crystal, space group, system, theory, remark, result
silver aluminum telluride, "I4̄2d, #122", -, DFT-HSE06, -, lattice thermal conductivity in its best direction at 300 K by the Boltzmann equation in HSE06 2.04 W/(m K)
WC-type ZrSe, -, -, "Meep, on r2SCAN+rVV10", -, wire-grid extinction ratio at 365 nm 23.9 dB; wire-grid transmittance at 365 nm 66 %
ZnAlAsSe, R3m, (11-20) surface, r2SCAN+rVV10, -, surface energy 0.77 J/m2
TmRhO₃, "Pnma, #62", (1 0 2) facet, r2SCAN+rVV10, -, surface energy 2.40 J/m2
chalcopyrite copper gallium sulfide, "I4̄2d, #122", (1 0 1) facet, r2SCAN+rVV10, -, surface energy 0.75 J/m2
PrHoTe₂, "R3m, #160", -, "r2SCAN, with independent particles", -, film's extinction coefficient k at 365 nm 1.10; film's refractive index n at 365 nm 2.86
AgCu₂AsTe₄, "I4̄2m, #121", "temperature: 300, mass of: As, mass: 27.0", "Boltzmann equation in r2SCAN+rVV10, with As's mass set to 27", without scattering by electrons, "mean lattice thermal conductivity at 300 K by the Boltzmann equation in r2SCAN, with one element's mass changed 2.52 W/(m K); lattice thermal conductivity in its best direction at 300 K by the Boltzmann equation in r2SCAN, with one element's mass changed 2.77 W/(m K); lattice thermal conductivity in its worst direction at 300 K by the Boltzmann equation in r2SCAN, with one element's mass changed 2.02 W/(m K); ratio of the best direction's lattice thermal conductivity to the worst's at 300 K by the Boltzmann equation in r2SCAN, with one element's mass changed 1.37; mean lattice thermal conductivity with one isotope of each element at 300 K by the Boltzmann equation in r2SCAN, with one element's mass changed 2.53 W/(m K); lattice thermal conductivity along a at 300 K by the Boltzmann equation in r2SCAN, with one element's mass changed 2.77 W/(m K)"
Ag₂MgMnO₄, "P2/c, #13", -, DFT-r2SCAN, -, formation energy -1.65 eV/atom